DFT results

Calculations on CaFeGe (P4/nmm) with r²SCAN yield a magnetic moment of 0.00 Bohr magnetons per atom.